DFT results

an isolated pair of neutral Ne and Re atoms, lowest electronic state found, classical scattering by the repulsive part of the potential, by centre-of-mass energy | scalar-relativistic ωB97M-V (remark: not checked against measurements) | elastic momentum-transfer cross section Q_m at 100 eV 3.34 Å² | elastic momentum-transfer cross section Q_m at 300 eV 1.98 Å² | elastic momentum-transfer cross section Q_m at 1000 eV 1.04 Å² | elastic momentum-transfer cross section Q_m at 3000 eV 0.520 Å²
a-InGaZnO (In:Ga:Zn = 4:2:3), O atom (bonded to 1 In and 2 Ga; 2.51 Å from the defect) at an O vacancy holding two H (charge 0; as two H on metals; the missing O was bonded to 3 In; nearest metals In at 2.0 Å, In at 2.2 Å, In at 2.3 Å, Ga at 3.0 Å and Zn at 3.1 Å) | r2SCAN (remark: not checked against measurements; a learned potential made the glass; with the core hole its sign may differ) | O 1s binding energy shift without final-state effects, relative to the O average in the defect-free film 0.12 eV | O 1s BE shift (initial state only, same atom, defective minus pristine) 0.22 eV
second intermediate in the aqueous cleavage of the Si-N bond of Si(NHSiH3)3-NH2 (a cluster model of silicon nitride) by water (helped by ethylenediamine), 3 further explicit waters, etchant at 1 mol/L, associative path; at this point: adduct | ωB97M-V/SMD//B3LYP-D4 | WBI(Si–N_leaving) 0.35 | IAO atomic charge at the Si centre 1.70 e | leaving-nitrogen IAO charge -0.76 e | WBI(Si–O, new bond) 0.61
2H-aluminum nitride, O_i, charge -1, spin 1/2, about Cs symmetry, nucleus: Al with 4 N at 1.91 to 1.96 Å and 1 O at 1.95 Å, 1.91 Å from the atom with the most spin, mean of 2 alike | HSE06 (remark: this charge is never the stable one; the isotropic part lacks core polarization) | ²⁷Al isotropic hyperfine coupling constant -11.8 MHz | axial part b of the aluminum-27 hyperfine interaction (A∥ = A_iso + 2b) 2.37 MHz